Calculated properties

[GGA-PBEsol] Sc5C3N (P63mc, #186), at 6 GPa: length of lattice vector a = 3.655 angstrom, lattice parameter c = 22.57 angstrom, density = 3.496 g/cc, mean nearest-neighbour distance = 2.109 angstrom, smallest first-neighbour distance of scandium = 2.046 angstrom, distance from Sc to its farthest first-shell neighbor = 2.280 angstrom
[MACE-MPA-0 (machine-learned potential)] carbon (P43212, #96): VRH shear modulus G = 445.9 GPa, aggregate Young's modulus Y (VRH) = 1001 GPa, energy relative to the P63/mmc phase = 941.0 meV/atom, isotropic Poisson ratio (VRH) = 0.122, Vickers hardness (empirical model) = 67.33 GPa, polycrystalline longitudinal sound velocity = 16.88 km/s [experiment: C (diamond, Fd-3m): shear modulus 535 GPa (Voigt-Reuss-Hill average), Young's modulus 1000 GPa (type IIa), Poisson's ratio 0.07 (indenter), Vickers hardness 7000 kgf/mm², longitudinal speed of sound 18 km/s (293 K)]
[PET-OMAD-S (machine-learned potential)] ZrTiVN3 (P3m1, #156), +1.6% strain along [1-100], no Poisson relaxation: E_strain = 3.050 meV/atom, applied uniaxial stress (σ > 0 for tension) = 6.165 GPa
[GFN1-xTB (tight binding)] Sn2Ge3Si3 (P3m1, #156), at 4 GPa: V/N = 23.8 Å³ per atom
[vdW-DF-cx] AgCo2 (P-3m1, #164): theoretical band gap Eg = 0.00 eV
[PET-OMat-S (machine-learned potential)] Fe3CoNi2P3 (Amm2, #38): formation energy = -0.49 eV per atom
[rev-vdW-DF2] AlB3N4 (Pmm2, #25): formation energy = -0.93 eV per atom
[GFN1-xTB (tight binding)] InGa4AlAs6 (Cm, #8): lowest Γ-point phonon frequency excluding acoustic modes (imaginary reported as negative) = 26.58 cm⁻¹
[DFT-LDA] AuAg3 (Cmmm), +2.4% shear strain between [010] and [100]: mean nearest-neighbour distance = 2.817 angstrom, smallest first-neighbour distance of gold = 2.817 angstrom, distance from Au to its farthest first-shell neighbor = 2.865 angstrom
[GGA-PBEsol] CuAu-type InGaAs2, biaxially strained by +1.5% in the (001) plane, cell otherwise fixed: E_strain = 4.502 meV/atom, mean in-plane stress (negative in compression) = 1.913 GPa
[DFT-LDA] TiSiO4 (Cmmm), +3% biaxial strain in the (001) plane, other dimensions held: mean nearest-neighbour distance = 1.845 angstrom, smallest first-neighbour distance of silicon = 1.808 angstrom, distance from Si to its farthest first-shell neighbor = 1.866 angstrom
[GGA-PBEsol] CrPd3Co2O6 (C2/m, #12), biaxially strained by +0.75% in the (001) plane: V/N = 10.4 Å³ per atom
[r²SCAN] molybdenum ditelluride, sheet, ε_biax = +1.2% in plane: lowest Γ-point phonon frequency excluding acoustic modes (imaginary reported as negative) = 116.3 cm⁻¹
[GGA-PBEsol] Hf3Nb2CN4 (R-3m, #166): V/N = 11.2 Å³ per atom
[PBE+D3(BJ)] Li8SrCdB4O12 (P2/m, #10) (remark: doubtful): direction-averaged hole mass mh (harmonic mean) = 5.834 m0
[GGA-PBEsol] selenium (C2/m, #12), at 4 GPa: density = 6.332 g/cc, mean nearest-neighbour distance = 2.648 angstrom, shortest distance between selenium and a neighbouring atom = 2.638 angstrom [experiment: Se (phase not stated) at ambient pressure: density 4.79 g/cm³ (one of several solid forms)]